DFT results

We ran HSE06 on Er replacing Hf in HfSiO4 (I41/amd, No. 141) (remark: a lower state may be missing; the host's gap may be too narrow; not checked against measurements; 4f levels left out) and found that its (−1/+1) transition level above the valence band is 0.38 eV and its (−1/+1) transition level below the conduction band is 6.87 eV. We ran HISS on Tc replacing Al in AlN (M_tot = 2 μ_B at q = +2, M_tot = 1 μ_B at q = +1) (remark: this method missed its lab check) and found that its (+1/+2) double donor level above the valence band is 2.13 eV and its (+1/+2) double donor level below the conduction band is 4.48 eV.